First-principles data

ZnBeS₂ (space group R3m, no. 160) by HSE06+D3 → computed smallest valence-to-conduction band separation at the same k-point 4.60 eV, D_calc 3.49 g cm⁻³, signed distance to the hull of all other phases (positive above) 62 meV/atom
ScAlB₃ (space group Cmcm, no. 63) by r2SCAN → magnetic moment 0.0 μB per atom
Ti₅Al₂C₂N (space group R3̄m, no. 166) by r2SCAN → bulk modulus 166 GPa
AgAlTeS (space group I2₁2₁2₁, no. 24) by TASK → computed smallest vertical gap minus fundamental gap at the TASK level 0.20 eV
Na₂PdH₂ (space group I4/mmm, no. 139) by r2SCAN → G 20 GPa, Young's modulus of elasticity 49 GPa
wurtz-stannite Cu₂CdSiS₄, (120)-oriented surface by r2SCAN+rVV10 → surface energy σ 0.5 J/m^2
VBO₄ (space group I4̄, no. 82), (100)-oriented surface by r2SCAN → surface energy σ 0.3 J/m^2
YVO4 (space group I41/amd), (100) surface by r2SCAN → valence band maximum below the vacuum level 7.6 eV
HfWO₄ (space group I4₁/amd, no. 141) by r2SCAN+U → maximum local magnetic moment 1.13 μ_B, μ0M 0.37 T, magnetic energy difference ΔE = E_other − EFM (lowest-energy other order) 2 meV per magnetic atom
fluorite CaF₂ by r2SCAN+rVV10 → minimum optical phonon frequency at q = 0 271 cm⁻¹, highest phonon frequency at Γ with the non-analytical term correction 482 cm⁻¹
ZrNi3Ga2 (space group P6/mmm) by r2SCAN → width of the hyperbolic energy window 0.00 eV, chroma √(a*² + b*²) 5, L* 76.3, color coordinate a* 2, colour coordinate b* 5, minimum principal-axis plasma energy ħω_p,min 2.04 eV
wurtz-kesterite Li₂ZnSnS₄, (011)-oriented surface by r2SCAN+rVV10 → surface energy σ 0.5 J/m^2
Ta₂O₂(Se₂O₅)(SeO₃)₂ (space group Pc, no. 7), temperature: 300 by PET-MAD, anharmonic (SCPH), on a structure that the potential relaxed and DFT didn't → anharmonicity measure σ^A at 300 K without zero-point motion (SCPH, machine-learned potential) 0.28
Zn₂PbGeAs₄ (space group I4̄, no. 82) by r2SCAN → bulk modulus 62 GPa
PbAl₂Br₈ (space group C2/m, no. 12), (021)-oriented surface by r2SCAN+rVV10 → surface energy σ 0.2 J/m^2
CaGa₂SnAs₄ (space group I4̄2m, no. 121) by Boltzmann equation in r2SCAN+rVV10 → proportion of κL due to wave-like phonon tunnelling at 300 K (Boltzmann equation, r2SCAN) 7.30 %, highest-to-lowest directional ratio of lattice thermal conductivity κl at 300 K obtained by solving the BTE with r2SCAN force constants 1.29, minimum principal component of κph(300 K) from the BTE at the r²SCAN level 1.89 W/m-K, mean relative spectral width of the phonon modes at 300 K from Boltzmann transport theory at the r²SCAN level 2.16 %, average lattice thermal conductivity at 300 K (r2SCAN+rVV10) 2.25 W/m-K